We ran PBEsol on HSE06 geometries on Zn on Si's site next to interstitial Cr in diamond cubic Si (space group Fd-3m) (charge 0, spin 2, about Cs symmetry, nucleus: Si with 4 Si at 2.33 to 2.41 Å and 1 Cr at 2.55 Å, 2.55 Å from the atom with the most spin) (remark: the isotropic part lacks core polarization) and found that its isotropic ²⁹Si hyperfine coupling a is 6.50 MHz and its axial ²⁹Si hyperfine coupling b (A∥ = a + 2b) is 0.94 MHz. When the reaction Mo((CH3)3CN)2(N(CH3)2)2* → Mo(CH3C(CH2)(CH3)N)((CH3)3CN)(N(CH3)2)2* + H* on Mo(321) precovered with 16.2 B per nm² (1.67 nm² cell) is calculated with rev-vdW-DF2 (remark: the barrier may be far too high, as the path may not begin at the reactant's lowest pose), the C-H distance in the transition state (breaking bond) is 1.58 Å, the magnitude of the transition state's imaginary frequency (rigid slab) is 1046 cm-1, the net Bader charge on the adsorbate in the transition state is -1.28 e and the zero-point correction to the forward barrier is -0.21 eV. When a Zn atom (neighbours O at 1.92, 1.99, 2.05 and 2.45 Å; H at 1.72 Å; nearest metal Ga at 2.99 Å; 1.72 Å from the defect) at an O vacancy holding one H (charge 0; as H on metal; the missing O was bonded to 2 In, 1 Ga and 1 Zn; nearest metals In at 2.0 Å, Zn at 2.2 Å, Ga at 2.4 Å, In at 2.9 Å and Ga at 3.5 Å) in amorphous indium gallium zinc oxide with an atomic ratio of In:Ga:Zn = 2:3:1 is calculated with HSE06 on r²SCAN geometries (remark: not checked against measurements; a learned potential made the glass; it may ionize in a larger cell; the isotropic part lacks core polarization; this form is never the stable one in HSE06), the isotropic ⁶⁷Zn hyperfine coupling is 12.1 MHz, the principal ⁶⁷Zn hyperfine value (smallest in size) is 10.3 MHz, the principal ⁶⁷Zn hyperfine value (middle in size) is 11.1 MHz and the principal ⁶⁷Zn hyperfine value (largest in size) is 14.9 MHz. We ran DD-PBE0 on HSE06 geometries on a complex of a Mg atom occupying an Al lattice site and a Mg atom occupying an Al lattice site in AlN (charge -1, spin 1/2, about Cs symmetry, nucleus: Al with 4 N at 1.86 to 1.89 Å, 1.86 Å from the atom with the most spin, mean of 2 alike) and found that its quadrupole coupling eQVzz/h of ²⁷Al is 3.07 MHz and its net spin on the atom (in its Voronoi cell) is -0.002 electrons. When layered hexagonal (held flat) AlN with Fe on 16.7% of the cation sites (stress-free, one quasi-random Al40Fe8N48 cell) is calculated with DFT (PBEsol) (remark: not checked against measurements; an electronic state is unsure; a structure wasn't relaxed in its final electronic state), the energy relative to the wurtzite phase is 109.0 meV per formula unit. We ran harmonic transition-state theory on optB88-vdW//rev-vdW-DF2 on dissociation of adsorbed SiCl₃OH into SiCl₂OH* and Cl* on Si-terminated Mo₅Si₃(110) (remark: the same calculation in rev-vdW-DF2 missed its lab check on barriers) and found that its log10 of the forward rate constant in s⁻¹ (200 °C) is 5.1, its log10 of the forward rate constant in s⁻¹ (300 °C) is 6.3, its log10 of the forward rate constant in s⁻¹ (400 °C) is 7.2, its log10 of the backward rate constant in s⁻¹ (300 °C, per site at unit coverages) is -6.6 and its log10 of the reaction probability per collision from the gas (300 °C) is -5.6. When a complex of a Li atom occupying a Ga lattice site and a Li interstitial in GaN (charge 0, spin 1/2, about Cs symmetry, nucleus: Ga with 4 N at 1.94 to 1.95 Å, 4.37 Å from the atom with the most spin, mean of 2 alike) is calculated with PBEsol on HSE06 geometries, the quadrupole coupling eQVzz/h of ⁶⁹Ga is 2.97 MHz and the net spin on the atom (in its Voronoi cell) is 0.001 electrons. When an O atom (of a hydroxyl; neighbours Ga at 1.93 Å (which has 5 O), Ga at 2.11 Å (4 O); H at 0.968 Å; 0.97 Å from the defect) at interstitial H (charge -1; as a hydroxyl; nearest metals Ga at 2.4 Å, Ga at 2.6 Å, Zn at 2.7 Å, Ga at 3.0 Å and Ga at 3.2 Å) in non-crystalline Ga-Zn oxide of metal composition Ga:Zn = 5:1 is calculated with r2SCAN meta-GGA (remark: such values missed their lab check; a learned potential made the glass; metals trap two of the electrons; includes a lasting rearrangement of the glass), the quadrupole coupling C_Q of ¹⁷O is 7.69 MHz and the field-gradient asymmetry η is 0.74.